* Mn3Sn (space group P6_3/mmc): PBEsol (remark: doubtful) density of states within about 0.2 eV of the Fermi energy 0.962 states/eV per atom, electron spin polarization in an energy window around E_F 17.77 %
* Sc3Cd (0001) (space group P6_3/mmc), t_film = 10.4 Å: WC density of states within about 0.2 eV of the Fermi energy 1.842 states/eV per atom
* B20 nickel monosilicide (0 0 1) (space group P2_13), t_film = 11.2 Å: PBEsol density of states within about 0.2 eV of the Fermi energy 0.347 states/eV per atom
* Li5TlIn (11-20) (space group R3m), t_film = 4.6 Å: WC (remark: doubtful) density of states within about 0.2 eV of the Fermi energy 0.459 states/eV per atom
* corundum-type titanium sesquioxide (0001) (space group R-3c), t_film = 9.3 Å: AM05 density of states within about 0.2 eV of the Fermi energy 1.026 states/eV per atom
* MgCuAs (space group P4/nmm), (001) surface, 6.2 Å film: rev-vdW-DF2 (remark: doubtful) density of states within about 0.2 eV of the Fermi energy 0.065 states/eV per atom
* LaPt2GeSi, (010) film, about 11 Å thick ({100} on the underlying tetragonal axes): PBEsol density of states within about 0.2 eV of the Fermi energy 0.454 states/eV per atom
* ZrN, (10-10) film, about 8 Å thick, with Nb for the outermost Zr: PBE density of states within about 0.2 eV of the Fermi energy 0.385 states/eV per atom
* TiGeSi (space group C2/c), (001) surface, 10.8 Å film: PBEsol density of states within about 0.2 eV of the Fermi energy 0.638 states/eV per atom
* dibarium nitride (11-20) (space group R-3m), t_film = 3.9 Å: AM05 density of states within about 0.2 eV of the Fermi energy 0.287 states/eV per atom
* FePtNi2 (space group Pmmm), (110) surface, 8.4 Å film: PBEsol density of states within about 0.2 eV of the Fermi energy 1.099 states/eV per atom, electron spin polarization in an energy window around E_F -61.23 %, maximum spin magnetic moment on a single atom 2.982 Bohr magnetons
* NbSiC2 (10-10) (space group P6_3mc), t_film = 5.5 Å: r2SCAN density of states within about 0.2 eV of the Fermi energy 0.429 states/eV per atom
* CuSnO2 (space group P4mm), 2D form, 2L: PBEsol (remark: doubtful) density of states within about 0.2 eV of the Fermi energy 0.384 states/eV per atom
* orthorhombic palladium monosilicide (0 0 1), t_film = 9.3 Å: PBE density of states within about 0.2 eV of the Fermi energy 0.465 states/eV per atom
* Pt3Ge (0 1 0) (space group C2/m), t_film = 11.7 Å: PBEsol density of states within about 0.2 eV of the Fermi energy 0.605 states/eV per atom
* D019 Ti3Sn (space group P6_3/mmc): AM05 density of states within about 0.2 eV of the Fermi energy 1.068 states/eV per atom
* GaBNSb (space group P3m1): PBEsol density of states within about 0.2 eV of the Fermi energy 0.139 states/eV per atom
* rock-salt YBi (space group Fm-3m), (001) surface, 9.5 Å film: PBEsol density of states within about 0.2 eV of the Fermi energy 0.145 states/eV per atom
* RhPt (space group P4/mmm): LDA density of states within about 0.2 eV of the Fermi energy 1.732 states/eV per atom
* ZrTiN (1 0 0) (space group Pmn2_1), t_film = 6.4 Å: PBEsol density of states within about 0.2 eV of the Fermi energy 0.957 states/eV per atom
* elemental silver, slab cut parallel to the (0001) plane, thickness ≈ 7 Å, Cu substituted for the outermost Ag: LDA (remark: doubtful) density of states within about 0.2 eV of the Fermi energy 0.366 states/eV per atom
* NbTiO4 (space group I-4m2): revPBE density of states within about 0.2 eV of the Fermi energy 0.572 states/eV per atom, electron spin polarization in an energy window around E_F 77.65 %, maximum spin magnetic moment on a single atom 0.486 Bohr magnetons
* TiV4Si3 (1 0 1) (space group I4/mcm), t_film = 6.3 Å: r2SCAN density of states within about 0.2 eV of the Fermi energy 0.857 states/eV per atom
* ReSTe (space group P6_3mc), 2D form, 3L: PBE+D3(BJ) density of states within about 0.2 eV of the Fermi energy 0.800 states/eV per atom
* RuNiAl2 (1 1 0) (space group P4/mmm), t_film = 6.3 Å: vdW-DF-cx density of states within about 0.2 eV of the Fermi energy 0.485 states/eV per atom
* ZrTi2N2O (1 1 0) (space group I4mm), t_film = 6.6 Å: PBEsol density of states within about 0.2 eV of the Fermi energy 0.446 states/eV per atom
* NbSeTe (space group P-3m1), 2D form, 5L: LDA density of states within about 0.2 eV of the Fermi energy 1.013 states/eV per atom
* calcium copper oxychloride (1 0 0) (space group I4/mmm), t_film = 7.6 Å: AM05 density of states within about 0.2 eV of the Fermi energy 0.323 states/eV per atom
* CoPt (11-20) (space group R-3m), t_film = 9.3 Å: LDA density of states within about 0.2 eV of the Fermi energy 1.259 states/eV per atom, electron spin polarization in an energy window around E_F -60.39 %, maximum spin magnetic moment on a single atom 1.968 Bohr magnetons
* CGeSi4 (space group Imm2): PBE (remark: doubtful) density of states within about 0.2 eV of the Fermi energy 0.065 states/eV per atom
* ZrSn2 (space group Fddd): PBE density of states within about 0.2 eV of the Fermi energy 0.374 states/eV per atom
* Ir4Pd (space group C2/m): PBE density of states within about 0.2 eV of the Fermi energy 1.167 states/eV per atom